Computed values

When a (010) slab of Cs2AuCuSe2 (C2/m, no. 12) (8.1 Å film) is calculated with GGA-PBEsol, the calculated VBM–CBM gap is 0.16 eV.
When Al3GaPAs3 (Cm, no. 8) is calculated with r²SCAN, the calculated VBM–CBM gap is 1.67 eV.
We ran LDA on a (010) slab of suredaite (PbSnS3) (3.9 Å film) and found that its calculated VBM–CBM gap is 2.13 eV. Experimentally, bulk PbSnS3 (orthorhombic, Pnma) has a band gap of 1.05 eV.
We ran HSE on the (10-10) surface of Sc3ZnAl3Si2 (P-62m) (17.4 Å film) and found that its calculated VBM–CBM gap is 0.00 eV.
We ran r²SCAN on a (100) slab of Pd3InSn2 (Cmcm, no. 63) (12.2 Å film) and found that its calculated VBM–CBM gap is 0.00 eV.
We ran r²SCAN on the (001) surface of Ba2PdGa2 (C2/m) (10.6 Å film) and found that its calculated VBM–CBM gap is 0.00 eV.
We ran HSE on RbLiTe (P4/nmm, no. 129) and found that its calculated VBM–CBM gap is 3.08 eV.
When a (100) slab of PdCu8 (I4/mmm, no. 139) (15.3 Å film) is calculated with HSE, the calculated VBM–CBM gap is 0.00 eV.
We ran r²SCAN on AlGaSbAs (Cmmm, no. 65) and found that its calculated VBM–CBM gap is 0.50 eV.
When a (100) slab of CaGa2Sn (Pnma, no. 62) (10.7 Å film) is calculated with GGA-PBEsol, the calculated VBM–CBM gap is 0.00 eV.
We ran HSE12 on the (010) surface of InGa3AlP5 (Cm) (3.9 Å film) and found that its calculated VBM–CBM gap is 2.94 eV.
When the (11-20) surface of Ra2AsI (R-3m) (9.8 Å film) is calculated with HSE, the calculated VBM–CBM gap is 1.34 eV.
We ran CAM-B3LYP on Sr3Ca3Sn2Si (P-62c, no. 190) and found that its calculated VBM–CBM gap is 3.27 eV.
We ran HSE on Ba3SrO8 (Immm) and found that its calculated VBM–CBM gap is 3.92 eV.
When ScPb2BiO6 (P21/c, no. 14) is calculated with HISS+SOC, the calculated VBM–CBM gap is 3.28 eV.
We ran HISS on ZrO2 (Pbcn) and found that its calculated VBM–CBM gap is 6.88 eV. In experiments on ZrO2 (phase not stated), the band gap is 5.8 eV (gate oxide).
We ran OFR2 on Sc5Al3 (I4/mmm, no. 139) and found that its calculated VBM–CBM gap is 0.00 eV.
When a (101) slab of Co4Cu (I4/m, no. 87) (8.9 Å film) is calculated with GGA-PBEsol, the calculated VBM–CBM gap is 0.00 eV.
We ran HISS on a sheet of Zr3TiSe8 (R-3m) (1 layer) and found that its calculated VBM–CBM gap is 1.13 eV.
We ran HSE12s on a (100) slab of ScCuSe2 (C2/m, no. 12) (12.5 Å film) and found that its calculated VBM–CBM gap is 1.69 eV.
When PtRh4Ni3 (Pmm2, no. 25) is calculated with PBEsol+DMFT, the calculated VBM–CBM gap is 0.00 eV.
We ran HSE on a (11-20) slab of Eu2H3Br (P-3m1, no. 164) (7.9 Å film) and found that its calculated VBM–CBM gap is 1.68 eV.
We ran PBEsol+DMFT on Zr5TiO8 (Cmmm, no. 65) and found that its calculated VBM–CBM gap is 0.00 eV.
We ran r²SCAN on the (110) surface of Heusler ScPd2Al (Fm-3m) (4.5 Å film) and found that its calculated VBM–CBM gap is 0.00 eV.